When gaseous CH3CHNH (10 Pa in 100 Pa of N2) is calculated with unimolecular rate theory on r2SCAN-D4//PBE0-D3(BJ) (remark: the same calculation in ωB97M-V missed its lab check on main-group rates; faster routes may be missing), the log10(k_max / s⁻¹) for total one-step unimolecular decomposition at 100 °C, with k_max an upper bound is -33.0, the log10(k_max / s⁻¹) for total one-step unimolecular decomposition at 200 °C, with k_max an upper bound is -22.5, the log10(k_max / s⁻¹) for total one-step unimolecular decomposition at 300 °C, with k_max an upper bound is -15.6, the log10(k_max / s⁻¹) for total one-step unimolecular decomposition at 400 °C, with k_max an upper bound is -10.9 and the lower bound on the temperature at which the total one-step unimolecular decomposition rate reaches 0.01 s⁻¹ is 750 °C.
When gaseous CHICO (10 Pa in 100 Pa of N2) is calculated with unimolecular rate theory on CCSD(T)//PBE0-D3(BJ) (remark: the same calculation in ωB97M-V missed its lab check on main-group rates; faster routes may be missing), the log10(k_max / s⁻¹) for total one-step unimolecular decomposition at 100 °C, with k_max an upper bound is -18.2, the log10(k_max / s⁻¹) for total one-step unimolecular decomposition at 200 °C, with k_max an upper bound is -11.8, the log10(k_max / s⁻¹) for total one-step unimolecular decomposition at 300 °C, with k_max an upper bound is -7.7, the log10(k_max / s⁻¹) for total one-step unimolecular decomposition at 400 °C, with k_max an upper bound is -4.8 and the lower bound on the temperature at which the total one-step unimolecular decomposition rate reaches 0.01 s⁻¹ is 545 °C.
When gaseous ZrBr4 (10 Pa in 100 Pa of N2) is calculated with unimolecular rate theory on ωB97M(2)//PBE0-D3(BJ) (remark: the same calculation in ωB97M-V missed its lab check on main-group rates), the log10(k_max / s⁻¹) for total one-step unimolecular decomposition at 100 °C, with k_max an upper bound is -39.5, the log10(k_max / s⁻¹) for total one-step unimolecular decomposition at 200 °C, with k_max an upper bound is -27.6, the log10(k_max / s⁻¹) for total one-step unimolecular decomposition at 300 °C, with k_max an upper bound is -20.1 and the log10(k_max / s⁻¹) for total one-step unimolecular decomposition at 400 °C, with k_max an upper bound is -15.0.
When gaseous AlH2(EtCp) (10 Pa in 100 Pa of N2) is calculated with unimolecular rate theory on r2SCAN-D4//PBE0-D3(BJ) (remark: the same calculation in ωB97M-V missed its lab check on main-group rates), the log10(k_max / s⁻¹) for total one-step unimolecular decomposition at 100 °C, with k_max an upper bound is -12.5, the log10(k_max / s⁻¹) for total one-step unimolecular decomposition at 200 °C, with k_max an upper bound is -7.1, the log10(k_max / s⁻¹) for total one-step unimolecular decomposition at 300 °C, with k_max an upper bound is -3.5, the log10(k_max / s⁻¹) for total one-step unimolecular decomposition at 400 °C, with k_max an upper bound is -1.0 and the lower bound on the temperature at which the total one-step unimolecular decomposition rate reaches 0.01 s⁻¹ is 355 °C.
We ran unimolecular rate theory on ωB97M-V//PBE0-D3(BJ) on gaseous SiBrI3 (10 Pa in 100 Pa of N2) (remark: this method missed its lab check on main-group rates) and found that its log10(k_max / s⁻¹) for total one-step unimolecular decomposition at 100 °C, with k_max an upper bound is -20.9, its log10(k_max / s⁻¹) for total one-step unimolecular decomposition at 200 °C, with k_max an upper bound is -13.5, its log10(k_max / s⁻¹) for total one-step unimolecular decomposition at 300 °C, with k_max an upper bound is -8.9, its log10(k_max / s⁻¹) for total one-step unimolecular decomposition at 400 °C, with k_max an upper bound is -5.7 and its lower bound on the temperature at which the total one-step unimolecular decomposition rate reaches 0.01 s⁻¹ is 585 °C.
When gaseous WOI2 (10 Pa in 100 Pa of N2) is calculated with unimolecular rate theory on ωB97M-V//PBE0-D3(BJ) (remark: this method missed its lab check on main-group rates), the log10(k_max / s⁻¹) for total one-step unimolecular decomposition at 100 °C, with k_max an upper bound is -29.5, the log10(k_max / s⁻¹) for total one-step unimolecular decomposition at 200 °C, with k_max an upper bound is -20.7, the log10(k_max / s⁻¹) for total one-step unimolecular decomposition at 300 °C, with k_max an upper bound is -15.1 and the log10(k_max / s⁻¹) for total one-step unimolecular decomposition at 400 °C, with k_max an upper bound is -11.1.
We ran unimolecular rate theory on ωB97M(2)//PBE0-D3(BJ) on gaseous MoOBr4 (10 Pa in 100 Pa of N2) (remark: the same calculation in ωB97M-V missed its lab check on main-group rates) and found that its log10(k_max / s⁻¹) for total one-step unimolecular decomposition at 100 °C, with k_max an upper bound is -3.1, its log10(k_max / s⁻¹) for total one-step unimolecular decomposition at 200 °C, with k_max an upper bound is 0.2, its log10(k_max / s⁻¹) for total one-step unimolecular decomposition at 300 °C, with k_max an upper bound is 2.1, its log10(k_max / s⁻¹) for total one-step unimolecular decomposition at 400 °C, with k_max an upper bound is 3.4 and its lower bound on the temperature at which the total one-step unimolecular decomposition rate reaches 0.01 s⁻¹ is 130 °C.
We ran unimolecular rate theory on CCSD(T)//PBE0-D3(BJ) on gaseous cyclo[CH2CH2CH2CH2CH2CH2CH2CH2] (10 Pa in 100 Pa of N2) (remark: the same calculation in ωB97M-V missed its lab check on main-group rates; faster routes may be missing) and found that its log10(k_max / s⁻¹) for total one-step unimolecular decomposition at 100 °C, with k_max an upper bound is -37.6, its log10(k_max / s⁻¹) for total one-step unimolecular decomposition at 200 °C, with k_max an upper bound is -26.0, its log10(k_max / s⁻¹) for total one-step unimolecular decomposition at 300 °C, with k_max an upper bound is -18.3, its log10(k_max / s⁻¹) for total one-step unimolecular decomposition at 400 °C, with k_max an upper bound is -13.0 and its lower bound on the temperature at which the total one-step unimolecular decomposition rate reaches 0.01 s⁻¹ is 770 °C.